Relaxed structures from a DFT study of C on Si's site at the Si core of the Frank partial of vacancy type in SiC (P63mc)

They can include metastable forms and reference structures, such as a clean host or a free molecule. Learned potentials proposed many of the starting structures, and made any amorphous part.

The defect in the dipole's cell (C361Si359, charge -2), relaxed in r2SCAN:
720
Lattice="15.9459 -19.0004 0.0069 16.0182 19.0004 0.1043 0 0 12.3107" pbc="T T T"
Si 21.266 -10.88 0.047
C 15.939 -9.07 0.034
Si 14.18 -8.365 0.028
Si 19.476 -8.427 0.049
C 14.198 -6.486 0.049
C 21.255 -8.993 0.054
Si 24.8 -8.032 0.071
C 19.484 -6.541 0.065
C 24.802 -6.165 0.072
Si 15.985 -5.925 0.062
Si 21.239 -5.853 0.07
C 16.032 -4.056 0.089
C 21.255 -3.993 0.084
C 10.71 -3.709 0.064
Si 17.798 -3.429 0.089
Si 12.551 -3.335 0.093
Si 22.991 -3.294 0.078
C 17.869 -1.56 0.109
C 23.153 -1.407 0.082
Si 16.133 -0.93 0.128
Si 21.368 -0.848 0.142
C 16.109 0.933 0.142
C 8.987 2.864 0.118
C 14.288 3.412 0.143
C 19.472 3.424 0.115
Si 10.733 3.747 0.146
Si 21.247 3.94 0.117
Si 16.031 4.057 0.125
C 10.688 5.606 0.111
Si 7.118 5.749 0.068
C 21.277 5.819 0.104
C 16.008 5.931 0.107
Si 12.459 6.377 0.111
Si 17.773 6.567 0.099
C 7.129 7.656 0.067
C 12.469 8.255 0.095
C 17.769 8.461 0.086
Si 10.661 8.687 0.088
Si 15.994 9.077 0.088
C 10.664 10.567 0.073
C 12.691 -1.51 0.167
Si 10.981 -0.869 0.222
Si 14.382 1.552 0.176
Si 19.521 1.556 0.154
C 11.04 0.919 0.278
C 21.269 1.002 0.318
Si 9.222 1.023 0.391
Si 6.354 0.229 1.229
C 8 -3.322 1.411
Si 4.457 -2.309 1.431
C 4.494 -0.359 1.359
C 16.784 -16.753 1.493
C 18.62 -14.199 1.53
C 13.232 -14.04 1.524
Si 15.028 -13.49 1.529
C 9.718 -11.123 1.532
Si 13.284 -10.825 1.547
C 7.945 -8.398 1.512
Si 11.515 -8.152 1.546
C 6.166 -5.681 1.485
Si 7.971 -5.231 1.47
C 2.63 -2.904 1.463
Si 0.785 0.322 1.456
C 6.349 2.286 1.485
Si 2.662 2.877 1.484
Si 20.407 -13.516 1.553
C 15.044 -11.569 1.551
C 20.404 -11.586 1.578
Si 18.61 -10.992 1.567
C 18.601 -9.093 1.582
C 13.268 -8.93 1.56
C 23.926 -8.744 1.607
Si 16.833 -8.452 1.578
Si 22.121 -8.297 1.598
C 16.847 -6.564 1.598
C 22.12 -6.432 1.607
C 11.521 -6.267 1.56
Si 18.614 -5.928 1.606
Si 13.341 -5.831 1.589
Si 23.867 -5.696 1.61
C 18.647 -4.058 1.624
C 13.399 -3.982 1.628
C 23.845 -3.881 1.614
Si 15.185 -3.414 1.633
Si 20.401 -3.391 1.623
Si 9.819 -3.013 1.606
Si 25.49 -2.946 1.613
C 29.11 -2.932 1.604
C 20.482 -1.54 1.638
Si 24.205 -1.067 1.614
Si 18.726 -0.928 1.649
C 30.895 -0.306 1.586
C 25.177 0.505 1.596
Si 27.132 0.535 1.602
C 27.359 2.516 1.613
Si 29.177 3.019 1.612
C 22.046 3.155 1.645
Si 8.037 3.308 1.632
Si 23.838 3.696 1.624
C 8.03 5.219 1.619
C 23.902 5.581 1.624
C 18.636 5.932 1.64
Si 25.73 5.963 1.628
Si 9.778 6.1 1.643
Si 15.127 6.537 1.645
Si 20.419 6.487 1.633
C 9.799 7.984 1.629
Si 7.984 8.38 1.609
C 15.124 8.424 1.631
C 20.418 8.378 1.623
Si 23.99 8.704 1.624
Si 13.331 8.945 1.631
Si 18.659 9.068 1.623
C 13.32 10.843 1.616
C 18.644 10.971 1.612
Si 11.511 11.307 1.612
Si 22.204 11.404 1.61
Si 16.86 11.631 1.612
C 11.497 13.219 1.606
C 16.844 13.553 1.6
Si 13.216 14.095 1.604
Si 18.64 14.17 1.59
Si 14.969 16.756 1.587
C 15.275 -1.551 1.669
Si 13.551 -0.913 1.703
C 13.561 0.929 1.73
C 18.643 0.929 1.664
Si 16.934 1.564 1.68
C 21.88 1.587 1.663
C 11.676 3.323 1.696
C 16.883 3.442 1.666
Si 13.409 3.991 1.68
Si 18.636 4.055 1.653
C 13.371 5.843 1.653
C 9.951 -1.18 1.792
Si 11.825 1.508 1.792
C 8.764 -0.071 2.041
C 7.283 -0.563 2.611
Si 7.181 -2.514 2.905
Si 3.564 0.304 2.933
C 14.042 -16.692 3.04
Si 15.87 -16.1 3.038
Si 8.847 -7.859 3.049
C 8.834 -5.955 3.026
Si 5.314 -4.954 3.017
C 5.347 -3.007 2.979
C 1.721 -0.326 2.979
C 21.268 1.003 3.002
C 3.588 2.237 3.013
Si 5.403 2.909 3.033
C 15.916 -14.172 3.063
Si 17.712 -13.555 3.073
Si 12.375 -13.304 3.065
C 17.72 -11.634 3.099
C 12.384 -11.386 3.082
Si 15.944 -10.967 3.094
Si 21.266 -10.88 3.125
Si 10.631 -10.583 3.071
C 15.939 -9.07 3.111
C 21.255 -8.992 3.132
C 10.601 -8.685 3.077
Si 14.18 -8.365 3.104
Si 19.476 -8.427 3.126
Si 24.8 -8.031 3.148
C 14.198 -6.486 3.126
C 19.484 -6.541 3.142
C 24.801 -6.164 3.148
Si 15.985 -5.925 3.139
Si 21.239 -5.853 3.147
Si 10.662 -5.575 3.097
C 10.71 -3.709 3.142
C 26.492 -3.33 3.15
Si 28.154 -2.322 3.143
Si 21.369 -0.845 3.134
C 28.055 -0.269 3.135
Si 29.95 0.353 3.128
C 5.385 4.873 3.085
Si 7.118 5.749 3.146
C 7.129 7.656 3.145
C 21.305 10.837 3.15
Si 19.541 11.579 3.148
C 14.149 13.495 3.143
C 19.531 13.502 3.132
Si 15.929 14.188 3.137
C 15.906 16.116 3.124
Si 17.727 16.749 3.106
Si 26.52 -5.251 3.15
C 16.032 -4.056 3.167
C 21.255 -3.993 3.156
Si 17.798 -3.429 3.167
Si 12.551 -3.335 3.171
Si 22.991 -3.294 3.152
C 17.869 -1.56 3.189
C 12.691 -1.51 3.246
C 23.153 -1.407 3.152
Si 16.133 -0.93 3.208
C 16.109 0.933 3.228
Si 24.41 1.257 3.224
Si 19.522 1.556 3.172
C 8.987 2.864 3.196
C 24.693 3.082 3.163
Si 26.527 3.306 3.156
C 14.288 3.412 3.223
C 19.472 3.425 3.19
Si 10.733 3.747 3.224
Si 21.248 3.938 3.171
Si 16.031 4.057 3.206
C 26.599 5.238 3.166
C 10.688 5.606 3.19
C 21.278 5.818 3.162
C 16.008 5.932 3.187
Si 23.073 6.297 3.162
Si 12.459 6.377 3.189
Si 17.773 6.567 3.179
C 23.076 8.185 3.161
C 12.469 8.256 3.173
C 17.768 8.461 3.165
Si 10.661 8.687 3.166
Si 21.324 8.939 3.159
Si 15.994 9.077 3.167
C 10.664 10.567 3.151
C 15.976 10.981 3.154
Si 14.175 11.556 3.153
Si 10.981 -0.869 3.301
Si 14.382 1.552 3.26
C 11.041 0.919 3.358
Si 9.222 1.023 3.47
Si 6.353 0.229 4.306
C 4.493 -0.358 4.436
Si 7.971 -5.23 4.547
C 8 -3.322 4.489
C 2.63 -2.904 4.54
Si 4.457 -2.309 4.508
Si 0.787 0.323 4.531
C 16.786 -16.752 4.569
C 18.62 -14.198 4.607
C 13.238 -14.034 4.601
Si 15.032 -13.487 4.606
Si 20.407 -13.515 4.631
C 15.046 -11.566 4.628
C 9.733 -11.102 4.611
Si 18.61 -10.992 4.644
Si 13.287 -10.822 4.623
C 13.269 -8.928 4.637
C 7.946 -8.395 4.588
Si 11.514 -8.151 4.621
C 11.521 -6.267 4.636
C 6.166 -5.68 4.563
Si 22.211 1.486 4.614
C 6.349 2.286 4.562
Si 2.663 2.878 4.561
C 20.404 -11.585 4.656
C 18.601 -9.092 4.66
C 23.926 -8.743 4.685
Si 16.833 -8.451 4.655
Si 22.12 -8.296 4.676
C 16.849 -6.561 4.676
C 22.119 -6.431 4.685
Si 18.616 -5.924 4.683
Si 13.342 -5.831 4.666
Si 23.867 -5.697 4.686
C 18.654 -4.051 4.7
C 13.4 -3.982 4.706
C 23.843 -3.883 4.689
Si 15.186 -3.414 4.711
Si 20.408 -3.373 4.689
Si 9.819 -3.013 4.684
Si 25.49 -2.952 4.688
C 29.113 -2.932 4.68
C 15.277 -1.551 4.749
C 20.504 -1.505 4.689
Si 24.225 -1.066 4.696
Si 18.741 -0.922 4.72
C 30.9 -0.306 4.66
C 25.305 0.461 4.703
Si 27.19 0.528 4.691
C 18.693 0.935 4.73
C 27.376 2.524 4.691
Si 29.186 3.026 4.689
Si 8.037 3.308 4.71
C 16.891 3.441 4.745
C 22.101 3.35 4.71
Si 23.885 3.785 4.704
Si 18.644 4.049 4.732
C 8.029 5.22 4.697
C 23.937 5.641 4.704
C 13.371 5.843 4.732
C 18.641 5.928 4.718
Si 25.755 5.994 4.708
Si 9.778 6.101 4.721
Si 15.128 6.537 4.724
Si 20.424 6.481 4.707
C 9.798 7.984 4.707
Si 7.983 8.38 4.686
C 15.123 8.424 4.709
C 20.421 8.375 4.699
Si 23.994 8.708 4.7
Si 13.331 8.945 4.709
Si 18.661 9.067 4.701
C 13.32 10.844 4.694
C 18.644 10.97 4.689
Si 11.511 11.308 4.689
Si 22.204 11.405 4.687
Si 16.861 11.63 4.69
C 11.496 13.221 4.683
C 16.844 13.553 4.677
Si 13.217 14.095 4.681
Si 18.64 14.17 4.667
Si 14.972 16.757 4.663
Si 13.552 -0.914 4.782
C 13.563 0.928 4.812
Si 16.962 1.564 4.754
C 11.677 3.322 4.774
Si 13.41 3.991 4.76
C 9.95 -1.18 4.87
Si 11.827 1.507 4.872
C 8.764 -0.071 5.119
C 7.283 -0.563 5.689
Si 7.181 -2.514 5.983
Si 3.565 0.305 6.011
C 14.051 -16.69 6.118
Si 15.874 -16.097 6.115
C 15.919 -14.169 6.141
Si 12.387 -13.294 6.144
Si 8.848 -7.857 6.127
C 8.834 -5.954 6.104
Si 5.314 -4.953 6.095
C 5.347 -3.006 6.056
C 1.722 -0.325 6.057
C 3.588 2.238 6.09
Si 5.403 2.909 6.111
Si 17.714 -13.553 6.15
C 17.721 -11.633 6.177
C 12.391 -11.378 6.16
Si 15.945 -10.965 6.172
Si 21.266 -10.879 6.203
Si 10.639 -10.573 6.151
C 15.939 -9.069 6.188
C 21.254 -8.991 6.209
C 10.603 -8.678 6.156
Si 14.18 -8.363 6.182
Si 19.476 -8.426 6.204
Si 24.8 -8.03 6.226
C 14.199 -6.485 6.203
C 19.483 -6.539 6.22
C 24.802 -6.162 6.226
Si 15.987 -5.923 6.217
Si 21.237 -5.847 6.223
Si 10.663 -5.575 6.175
Si 26.521 -5.249 6.228
C 16.036 -4.054 6.244
C 21.252 -3.983 6.232
C 10.711 -3.709 6.219
Si 17.804 -3.426 6.244
Si 12.552 -3.336 6.249
Si 22.996 -3.3 6.23
C 26.494 -3.324 6.227
Si 28.165 -2.321 6.221
C 23.161 -1.419 6.233
Si 21.367 -0.885 6.24
C 28.1 -0.27 6.216
Si 29.969 0.353 6.208
C 21.281 0.93 6.234
C 24.725 3.106 6.234
Si 26.55 3.323 6.232
C 5.384 4.873 6.162
C 26.614 5.256 6.244
Si 7.118 5.75 6.223
C 21.283 5.832 6.249
Si 23.08 6.316 6.242
C 7.129 7.657 6.223
C 23.079 8.197 6.24
C 17.77 8.46 6.243
Si 10.661 8.688 6.244
Si 21.325 8.942 6.237
Si 15.995 9.077 6.244
C 10.664 10.568 6.229
C 21.305 10.838 6.227
C 15.976 10.981 6.231
Si 14.176 11.556 6.23
Si 19.541 11.58 6.225
C 14.149 13.495 6.22
C 19.53 13.503 6.209
Si 15.93 14.188 6.215
C 15.907 16.116 6.202
Si 17.728 16.75 6.183
C 17.882 -1.556 6.264
C 12.692 -1.51 6.324
Si 16.143 -0.931 6.284
C 16.128 0.933 6.303
Si 24.488 1.258 6.254
Si 19.557 1.545 6.267
Si 14.394 1.551 6.335
C 8.987 2.864 6.273
C 14.292 3.411 6.3
C 19.495 3.419 6.267
Si 10.733 3.747 6.302
Si 21.268 3.955 6.256
Si 16.035 4.055 6.283
C 10.688 5.607 6.267
C 16.011 5.931 6.264
Si 12.459 6.378 6.267
Si 17.777 6.565 6.256
C 12.469 8.256 6.251
Si 10.982 -0.87 6.379
C 11.041 0.919 6.436
Si 9.222 1.023 6.548
Si 6.353 0.229 7.384
C 4.493 -0.358 7.514
C 16.788 -16.751 7.648
C 6.166 -5.68 7.641
Si 7.971 -5.23 7.625
C 7.999 -3.322 7.567
C 2.63 -2.904 7.618
Si 4.457 -2.308 7.586
Si 0.791 0.323 7.611
C 6.349 2.286 7.64
Si 2.664 2.879 7.639
C 18.621 -14.198 7.686
C 13.243 -14.03 7.679
Si 15.035 -13.485 7.685
Si 20.407 -13.515 7.709
C 15.048 -11.564 7.707
C 20.404 -11.585 7.733
C 9.736 -11.096 7.688
Si 18.61 -10.991 7.722
Si 13.29 -10.819 7.702
C 18.601 -9.091 7.737
C 13.27 -8.926 7.716
Si 16.833 -8.451 7.734
C 7.947 -8.391 7.667
Si 11.516 -8.148 7.702
C 11.522 -6.265 7.715
Si 13.343 -5.83 7.745
C 30.908 -0.305 7.742
C 25.347 0.454 7.747
Si 18.64 14.171 7.745
Si 14.974 16.757 7.743
C 23.925 -8.741 7.763
Si 22.119 -8.293 7.753
C 16.848 -6.562 7.754
C 22.117 -6.426 7.763
Si 18.615 -5.925 7.761
Si 23.868 -5.697 7.765
C 18.652 -4.054 7.78
C 13.401 -3.981 7.783
C 23.846 -3.884 7.769
Si 15.189 -3.413 7.788
Si 20.406 -3.382 7.778
Si 9.819 -3.013 7.761
Si 25.492 -2.95 7.768
C 29.116 -2.933 7.76
C 15.282 -1.55 7.824
C 20.503 -1.527 7.793
Si 24.232 -1.06 7.766
Si 18.748 -0.925 7.804
Si 27.218 0.529 7.755
C 18.706 0.935 7.82
Si 22.258 1.477 7.816
Si 16.973 1.563 7.835
C 27.386 2.53 7.768
Si 29.193 3.029 7.767
Si 8.037 3.309 7.787
C 22.114 3.344 7.797
C 16.897 3.44 7.821
Si 23.896 3.791 7.775
Si 13.411 3.991 7.836
Si 18.653 4.046 7.807
C 8.029 5.22 7.774
C 23.942 5.647 7.779
C 13.371 5.843 7.808
C 18.644 5.927 7.795
Si 25.761 6 7.783
Si 9.777 6.101 7.799
Si 15.128 6.536 7.801
Si 20.425 6.489 7.787
C 9.798 7.985 7.784
Si 7.983 8.382 7.764
C 15.124 8.424 7.786
C 20.421 8.38 7.778
Si 23.996 8.714 7.779
Si 13.331 8.945 7.786
Si 18.66 9.069 7.779
C 13.32 10.844 7.772
C 18.644 10.971 7.767
Si 11.511 11.308 7.767
Si 22.204 11.406 7.765
Si 16.861 11.631 7.767
C 11.497 13.222 7.761
C 16.844 13.554 7.755
Si 13.218 14.095 7.759
C 9.95 -1.181 7.948
Si 13.555 -0.914 7.858
C 13.568 0.928 7.886
Si 11.83 1.507 7.947
C 11.678 3.322 7.851
C 8.763 -0.072 8.197
C 7.282 -0.563 8.766
C 5.347 -3.006 9.134
Si 7.181 -2.514 9.061
C 1.722 -0.325 9.137
Si 3.565 0.304 9.09
C 14.05 -16.69 9.198
Si 15.874 -16.097 9.194
C 15.919 -14.169 9.22
Si 17.714 -13.553 9.229
Si 12.387 -13.295 9.221
C 12.39 -11.378 9.238
Si 10.639 -10.573 9.23
C 10.603 -8.678 9.236
Si 8.848 -7.857 9.207
C 8.834 -5.954 9.182
Si 5.314 -4.953 9.173
Si 24.496 1.258 9.225
C 3.588 2.238 9.169
Si 5.403 2.909 9.189
C 5.384 4.873 9.24
C 17.721 -11.633 9.255
Si 15.945 -10.965 9.251
Si 21.266 -10.879 9.28
C 15.939 -9.069 9.267
C 21.254 -8.991 9.287
Si 14.18 -8.363 9.261
Si 19.476 -8.426 9.282
Si 24.8 -8.03 9.304
C 14.199 -6.485 9.282
C 19.483 -6.539 9.298
C 24.801 -6.163 9.305
Si 15.987 -5.924 9.295
Si 21.238 -5.847 9.305
Si 10.663 -5.575 9.254
Si 26.521 -5.25 9.307
C 16.036 -4.054 9.323
C 21.253 -3.983 9.319
C 10.711 -3.709 9.297
Si 17.804 -3.426 9.323
Si 12.552 -3.336 9.326
Si 22.996 -3.3 9.309
C 26.494 -3.325 9.306
Si 28.164 -2.322 9.299
C 17.881 -1.556 9.345
C 23.162 -1.42 9.311
Si 21.368 -0.886 9.345
C 28.097 -0.27 9.293
Si 29.968 0.353 9.288
C 24.721 3.103 9.311
Si 26.55 3.323 9.311
C 19.496 3.42 9.348
Si 21.267 3.957 9.337
C 26.613 5.255 9.32
C 10.688 5.607 9.344
Si 7.118 5.75 9.301
C 21.283 5.833 9.327
C 16.011 5.931 9.341
Si 23.08 6.316 9.318
Si 12.459 6.378 9.344
Si 17.777 6.565 9.332
C 7.129 7.657 9.3
C 23.079 8.197 9.317
C 12.469 8.256 9.328
C 17.77 8.46 9.32
Si 10.661 8.688 9.321
Si 21.324 8.941 9.316
Si 15.995 9.077 9.322
C 10.664 10.568 9.306
C 21.305 10.838 9.306
C 15.976 10.981 9.309
Si 14.176 11.556 9.308
Si 19.541 11.58 9.303
C 14.149 13.495 9.299
C 19.53 13.503 9.287
Si 15.93 14.188 9.293
C 15.907 16.116 9.281
Si 17.728 16.75 9.262
C 12.691 -1.51 9.399
Si 16.142 -0.931 9.362
C 16.128 0.933 9.379
C 21.287 0.931 9.397
Si 19.559 1.546 9.368
Si 14.394 1.551 9.411
C 8.987 2.864 9.351
C 14.292 3.411 9.376
Si 10.733 3.748 9.379
Si 16.035 4.055 9.358
Si 10.981 -0.87 9.455
C 11.04 0.919 9.511
Si 9.222 1.023 9.624
Si 6.353 0.229 10.462
C 8 -3.322 10.644
C 4.493 -0.358 10.593
C 16.786 -16.752 10.727
C 7.946 -8.395 10.746
C 6.166 -5.68 10.719
Si 7.971 -5.23 10.703
C 2.63 -2.904 10.697
Si 4.457 -2.309 10.664
Si 0.787 0.323 10.691
C 6.349 2.286 10.718
Si 2.663 2.878 10.717
C 18.62 -14.198 10.764
C 13.237 -14.034 10.758
Si 15.031 -13.487 10.763
Si 20.407 -13.515 10.787
C 15.045 -11.567 10.785
C 20.404 -11.585 10.811
C 9.733 -11.102 10.764
Si 18.61 -10.992 10.8
Si 13.286 -10.822 10.781
C 18.601 -9.092 10.815
C 13.268 -8.928 10.795
C 23.926 -8.743 10.84
Si 16.833 -8.451 10.812
Si 22.12 -8.297 10.83
Si 11.514 -8.151 10.781
C 16.848 -6.561 10.832
C 22.119 -6.431 10.84
C 11.521 -6.267 10.794
Si 18.616 -5.924 10.839
Si 13.342 -5.831 10.823
Si 23.867 -5.697 10.845
Si 9.819 -3.013 10.839
Si 25.491 -2.956 10.848
C 29.113 -2.932 10.839
Si 24.226 -1.073 10.841
C 30.9 -0.306 10.824
C 25.295 0.462 10.795
Si 27.188 0.528 10.821
C 27.374 2.523 10.846
Si 29.185 3.025 10.845
Si 7.983 8.38 10.842
C 13.32 10.844 10.849
C 18.644 10.97 10.845
Si 11.511 11.308 10.845
Si 22.204 11.405 10.843
Si 16.861 11.63 10.845
C 11.497 13.22 10.839
C 16.844 13.553 10.833
Si 13.217 14.095 10.837
Si 18.64 14.17 10.823
Si 14.972 16.757 10.822
C 18.654 -4.052 10.859
C 13.399 -3.982 10.861
C 23.843 -3.883 10.85
Si 15.186 -3.414 10.865
Si 20.407 -3.374 10.867
C 15.277 -1.551 10.9
C 20.503 -1.507 10.896
Si 13.552 -0.914 10.934
Si 18.741 -0.923 10.888
C 18.695 0.935 10.908
Si 16.962 1.564 10.916
Si 8.037 3.308 10.865
C 11.676 3.322 10.928
C 16.891 3.441 10.897
C 22.099 3.353 10.885
Si 23.884 3.784 10.851
Si 13.41 3.991 10.912
Si 18.644 4.049 10.884
C 8.029 5.22 10.852
C 23.937 5.64 10.853
C 13.371 5.843 10.885
C 18.641 5.928 10.872
Si 25.755 5.993 10.859
Si 9.778 6.101 10.876
Si 15.128 6.536 10.877
Si 20.424 6.482 10.868
C 9.798 7.984 10.862
C 15.123 8.424 10.863
C 20.421 8.375 10.857
Si 23.994 8.708 10.858
Si 13.331 8.945 10.863
Si 18.66 9.067 10.857
C 9.95 -1.18 11.025
C 13.562 0.928 10.96
Si 11.826 1.507 11.023
Si 22.196 1.495 11.027
C 8.764 -0.071 11.274
C 7.283 -0.563 11.844
Si 7.181 -2.514 12.139
C 5.347 -3.007 12.212
C 1.722 -0.326 12.215
Si 3.564 0.304 12.168
C 3.588 2.237 12.246
C 14.042 -16.692 12.276
Si 15.87 -16.1 12.272
C 15.916 -14.172 12.297
Si 17.712 -13.555 12.306
Si 12.375 -13.304 12.3
C 17.72 -11.634 12.332
C 12.384 -11.386 12.316
Si 15.944 -10.967 12.328
Si 10.631 -10.583 12.31
C 10.601 -8.685 12.315
Si 8.847 -7.859 12.284
C 8.834 -5.956 12.26
Si 10.662 -5.575 12.332
Si 5.314 -4.954 12.251
Si 24.422 1.26 12.278
Si 5.403 2.909 12.267
C 5.385 4.873 12.318
Si 17.728 16.749 12.34
Si 26.52 -5.252 12.385
C 26.492 -3.331 12.384
Si 28.154 -2.322 12.377
C 28.053 -0.269 12.373
Si 29.949 0.353 12.367
C 24.693 3.083 12.384
Si 26.529 3.307 12.389
C 26.598 5.238 12.397
Si 23.073 6.296 12.399
C 23.076 8.184 12.396
Si 21.324 8.939 12.394
C 21.306 10.837 12.383
C 15.976 10.981 12.387
Si 14.175 11.556 12.386
Si 19.541 11.579 12.381
C 14.149 13.495 12.377
C 19.531 13.502 12.365
Si 15.929 14.188 12.371
C 15.906 16.116 12.359
